Simulation summary

Crystal	Space group	System	Theory	Remark	Result
Ti2O3F2	Cmmm	-	r²SCAN+U+rVV10	-	bulk modulus 178 GPa
Li3Sb(OH)6Cl2	R-3m	(01-12) surface	r²SCAN	-	surface energy 0.34 J/m²
Mg8CdMo15O32	Cm	-	r²SCAN+U	-	energy of formation -2.23 eV per atom
orthorhombic Cr5B4 (chromium boride)	Immm	-	r²SCAN	-	energy of formation -0.33 eV per atom
monoclinic SrLaScTiO6	Pc	-	r²SCAN+U	-	volume 12.6 Å³ per atom
tetragonal Ba3ScPt2Zn2O3	P4/nmm	-	r²SCAN	-	surface energy of the lowest termination of the easiest face 0.19 J/m²; work function of the lowest termination of the easiest face 1.99 eV
tetragonal NiSb2O4	P42/mbc	V_{Ni}^0 defect, Ni-rich conditions	r²SCAN+U	-	defect formation energy 4.68 eV
hexagonal Re5B6 (rhenium boride)	P63/mmc	-	r²SCAN	-	volume 10.1 Å³ per atom
MgHg2CdGe2Si2P8	P-4	-	r²SCAN	-	net moment 0.00 μB per atom
rhombohedral Ti6Ta3Au4C6 (titanium tantalum gold carbide)	R-3m	-	r²SCAN	-	density 11.14 g/cm³; energy above competing phases 3 meV/atom; cohesive energy 6.65 eV/atom; states at Fermi level 0.40 per eV per atom
MgZnO2	Cm	-	r²SCAN	-	energy of formation -2.25 eV per atom
orthorhombic Sc7PbB12Bi	Pmm2	-	r²SCAN+rVV10	-	energy of formation -0.80 eV per atom
rhombohedral AcWN3 (actinium tungsten nitride)	R3c	-	r²SCAN+rVV10	-	energy of formation -1.28 eV per atom
rhombohedral Ba-Pt-Bi compound Ba8Pt3Bi3	R3	-	r²SCAN+rVV10	-	shear modulus 11 GPa; Young's modulus 30 GPa
half-Heusler HoPdSb	-	V_{Pd} defect	the study of a defect (r²SCAN, against HSE06's band edges)	-	defect's formation energy in mid-gap, under the growth that favours it 0.35 eV
orthorhombic AgCuZnSiS4	Pna21	(100) facet	the study of adsorption in HSE06+D4 (starting from r²SCAN's structures)	-	adsorption energy of CO by HSE06+D4 -0.56 eV
orthorhombic Ba16Cu7ThHfTe7O48	Amm2	-	r²SCAN+U	-	bulk modulus 117 GPa
orthorhombic Mn-Ir compound Mn3Ir5	Cmmm	-	r²SCAN	-	largest atomic moment 3.51 μB; magnetisation 0.22 T; size of the spin polarisation at Fermi level 49 %; lead of parallel spins over the best other order -200 meV per magnetic atom
monoclinic CsSmP2S6	P21	-	the study of doping limits (r²SCAN, against HSE06's band edges)	-	n-type doping limit below the conduction-band bottom 0.87 eV
trigonal Sb2Se3	P-3c1	-	r²SCAN+D4	-	shear modulus 9 GPa; Young's modulus 24 GPa
monoclinic Mg5Cd24SnSe30 (magnesium cadmium tin selenide)	C2	gap: own, wavelength: 589, thickness: 500	r²SCAN with independent particles and HSEsol's gap, where absorption reaches 1 per μm	by direct transitions alone, 0.29 eV above the indirect gap	photon energy at which absorption reaches 1 per μm 1.20 eV
hexagonal K-Co-Al compound KCo2Al9	P6/mmm	-	r²SCAN	-	shear modulus 60 GPa; Young's modulus 145 GPa
tetragonal Ni-Pt-Ga compound Ni3Pt2Ga10	I4/mmm	-	r²SCAN	-	bulk modulus 127 GPa
tetragonal Y4WN4 (yttrium tungsten nitride)	P4/nmm	(110) facet	r²SCAN	-	work function 2.68 eV
tetragonal Zn2GaPN4	I-4	-	r²SCAN+rVV10	-	bulk modulus 204 GPa
orthorhombic CuIr18O40 (copper iridium oxide)	Pmm2	-	r²SCAN	-	density 10.90 g/cm³; energy above competing phases 39 meV/atom; cohesive energy 5.03 eV/atom; states at Fermi level 0.42 per eV per atom
tetragonal ScZrN2 (scandium zirconium nitride)	P4/mmm	(110) facet	r²SCAN	-	surface energy 1.50 J/m²
cubic Ir-Cu-Be compound IrCuBe2	Fm-3m	(331) facet	r²SCAN	-	surface energy 2.14 J/m²
trigonal WONH	P3m1	-	r²SCAN+rVV10	-	energy of formation -1.22 eV per atom
triclinic Fe3Si4O10(OH)2	P1	-	r²SCAN+U+rVV10	the magnetic order is undecided	largest atomic moment 3.46 μB; magnetisation 0.61 T; lead of parallel spins over the best other order 0.0 meV per magnetic atom
orthorhombic SrY2ZrN4 (strontium yttrium zirconium nitride)	Cmmm	-	r²SCAN	-	bulk modulus 167 GPa
hexagonal Ba-Pd-Sn compound BaPd2Sn	P63/mmc	-	r²SCAN	-	density 7.48 g/cm³; cohesive energy 4.11 eV/atom; states at Fermi level 0.577 per eV per atom